Calculated properties

## gas-phase abstraction Cu(acac)2 + CH3 → Cu(CH3C(O)CHC(CH2)O)(acac) + CH4, acac: acetylacetonate
ωB97M-V//ωB97X-D3(BJ) results
remark: this method missed its lab check on activation energies
enthalpy of activation at 298 K (triplet pathway, from separated reactants): 40.4 kJ/mol

## gas-phase reaction Ti(OEt)4 + HF → TiF(OEt)3 + EtOH
ωB97M-V//PBE0-D3(BJ) results
remark: not checked against measurements; the reactants first form a complex; the barrier from the reactants' complex may be much higher
one-step activation enthalpy at 298 K relative to the separated reactants: -30.7 kJ/mol
Gibbs free energy of activation at 298 K and 1 bar (one step, relative to separated reactants): 18 kJ/mol
Gibbs free energy of activation at 500 K and 1 bar (one step, relative to separated reactants): 50 kJ/mol
Gibbs free energy of activation at 700 K and 1 bar (one step, relative to separated reactants): 82 kJ/mol

## gas-phase reaction BH2(NiPr2) → BH + HNiPr2
CCSD(T)//PBE0-D3(BJ) results
remark: not checked against measurements; the saddle lies below the separated products
ΔH‡_298K for a single step: 433.3 kJ/mol

## gas-phase reaction SeCl2 + NH3 → SeCl(NH2) + HCl
r2SCAN-D4//PBE0-D3(BJ) results
remark: not checked against measurements; the saddle lies below the separated products; the barrier from the reactants' complex may be much higher
one-step activation enthalpy at 298 K relative to the separated reactants: -4.9 kJ/mol

## gas-phase reaction InH3 + HF → InH2F + H2
ωB97M(2)//PBE0-D3(BJ) results
remark: not checked against measurements; the barrier from the reactants' complex may be much higher
one-step activation enthalpy at 298 K relative to the separated reactants: 13.1 kJ/mol

## gas-phase reaction Ru(C2H5)Cp(CO) + B(OH)(OSiH3)2 → RuH(OB(OSiH3)2)(C2H5)Cp(CO), second reactant: a molecular model of boron's hydroxyl; surface modeled: silica
r2SCAN-D4//ωB97X-D3(BJ) results
remark: not checked against measurements
ΔH‡ (298 K, singlet path, vs. separated reactants): 58.1 kJ/mol

## gas-phase reaction Ni(Me-amd)2 → NiH(Me-amd) + CH3NC(CH3)NCH2, Me-amd: N,N'-dimethylacetamidinate
CCSD(T)//ωB97M-V results
remark: the same calculation in ωB97M-V missed its lab check on main-group barriers; the saddle lies below the separated products; a bond opens before this saddle, over an unknown barrier; the products need a change of spin
activation enthalpy ΔH‡ at 298 K, one step: 124.8 kJ/mol

## the gas-phase reaction Ir(EtCp)(cod) + HF → IrF(cod) + EtCpH, cod: 1,5-cyclooctadiene
CCSD(T)//PBE0-D3(BJ) results
remark: not checked against measurements; the saddle lies below the separated products; the barrier from the reactants' complex may be much higher
one-step activation enthalpy at 298 K relative to the separated reactants: 114.0 kJ/mol